DFT results

When In3GaAl2P6 (space group P-4m2) is calculated with r²SCAN, the lowest Γ-point phonon frequency excluding acoustic modes (imaginary reported as negative) is 56.61 1/cm, the κl,avg (300 K) is 34.92 W m-1 K-1, the basal-plane (⊥ c) lattice thermal conductivity at T = 300 K is 40.15 W m-1 K-1, the lattice thermal conductivity parallel to c (300 K) is 24.47 W m-1 K-1 and the mean phonon thermal conductivity κph at 300 K, excluding phonon-isotope scattering is 35.20 W m-1 K-1.
When 1T-palladium diselenide (-1% uniaxial strain along [0001]) is calculated with MACE-MPA-0 (machine-learned potential), the lowest Γ-point phonon frequency excluding acoustic modes (imaginary reported as negative) is 98.24 1/cm.
When cubic KTaO₃ (KTO) (space group Pm3̄m) (+2.4% shear strain between [001] and [110]) is calculated with GGA-PBEsol (remark: doubtful: two programs disagree under PBEsol), the lowest Γ-point phonon frequency excluding acoustic modes (imaginary reported as negative) is 42.12 1/cm.
We ran r²SCAN on monoclinic Ba₂SnPbO₆ (space group C2/m) (+2% uniaxial strain along [100], other dimensions held) and found that its lowest Γ-point phonon frequency excluding acoustic modes (imaginary reported as negative) is -26.44 1/cm.
When Rb3NbSeTe3 (space group R3m) is calculated with GGA-PBEsol, the lowest Γ-point phonon frequency excluding acoustic modes (imaginary reported as negative) is 36.38 1/cm.
We ran SevenNet-l3i5 (machine-learned potential) on hexagonal RbAgTe (space group P6₃/mmc) and found that its lowest Γ-point phonon frequency excluding acoustic modes (imaginary reported as negative) is 30.16 1/cm.
We ran GGA-PBEsol on WAs2 (space group C2/m) (+2.4% biaxial strain in the (010) plane) and found that its lowest Γ-point phonon frequency excluding acoustic modes (imaginary reported as negative) is 109.6 1/cm.
We ran GGA-PBEsol on rhombohedral ordered NaSn₀.₅Ge₀.₅I₃ (space group R3) and found that its lowest Γ-point phonon frequency excluding acoustic modes (imaginary reported as negative) is 34.35 1/cm.
We ran HSE06+D3 on AgNCO (space group P21/m) (-4.5% uniaxial strain along [100]) and found that its lowest Γ-point phonon frequency excluding acoustic modes (imaginary reported as negative) is 40.68 1/cm.
When TlSbTeO6 (space group P312) (-1% biaxial strain in the (0001) plane) is calculated with r²SCAN, the lowest Γ-point phonon frequency excluding acoustic modes (imaginary reported as negative) is 46.20 1/cm, the ⟨ε∞⟩ is 3.464, the zero-frequency electronic refractive index (directional average) is 1.861 and the ne − no is -0.071.
When orthorhombic Ga₃PAsSb (space group C222₁) is calculated with GGA-PBEsol, the lowest Γ-point phonon frequency excluding acoustic modes (imaginary reported as negative) is 61.38 1/cm, the κl,avg (300 K) is 18.31 W m-1 K-1 and the mean phonon thermal conductivity κph at 300 K, excluding phonon-isotope scattering is 18.68 W m-1 K-1.
When CsMgSbBr6 (space group P312) (at 3 GPa) is calculated with BEEF-vdW, the lowest Γ-point phonon frequency excluding acoustic modes (imaginary reported as negative) is -26.55 1/cm.
When LiCaRuGa3 (space group R3m) is calculated with HSE, the lowest Γ-point phonon frequency excluding acoustic modes (imaginary reported as negative) is 113.8 1/cm.
We ran GGA-PBEsol on monoclinic aluminum niobate and found that its lowest Γ-point phonon frequency excluding acoustic modes (imaginary reported as negative) is 120.1 1/cm, its ⟨ε∞⟩ is 4.192 and its zero-frequency electronic refractive index (directional average) is 2.047.
We ran r²SCAN+D3(BJ) on rock-salt magnesium selenide (space group Fm3̄m) (+3.6% uniaxial strain along [001], other dimensions held) and found that its lowest Γ-point phonon frequency excluding acoustic modes (imaginary reported as negative) is 119.2 1/cm, its ⟨ε∞⟩ is 5.757, its zero-frequency electronic refractive index (directional average) is 2.399 and its ne − no is 0.019. In experiments on unstrained MgSe (halite type, Fm-3m), the refractive index is 2.48 (at 589 nm). In experiments on unstrained MgSe (rock salt, Fm-3m), the electronic permittivity is 5.9.
When rhombohedral ordered GeS₀.₈Se₀.₂ (space group R3̄m) is calculated with LDA, the lowest Γ-point phonon frequency excluding acoustic modes (imaginary reported as negative) is -110.4 1/cm.